CaPdAgGa (R3m), on the lattice of CaPdCuGa
functional: r2SCAN+SOC
density of electronic states g(E) within roughly 0.2 eV on either side of the Fermi level: 0.455 states/eV per atom
average electron speed at the Fermi level: 7.405 10⁵ m/s

NbVAu2Al2 (C2/m)
functional: r2SCAN
density of electronic states g(E) within roughly 0.4 eV on either side of the Fermi level: 0.580 states/eV per atom
electron spin polarization in an energy window around E_F: 5.18 %
highest Γ-point phonon frequency of the simulation cell: 326.0 cm⁻¹
max. atomic spin moment m_s: 2.272 μ_B
formation energy referenced to the P63/mmc phases of NbAuAl and VAuAl: -9.149 meV atom⁻¹

ZnSiPSb (I212121)
functional: PBEsol
K_0: 70 GPa

Zn7P (Fm-3m), on the lattice of Cu7P
functional: HSE12
density of electronic states g(E) within roughly 0.2 eV on either side of the Fermi level: 0.220 states/eV per atom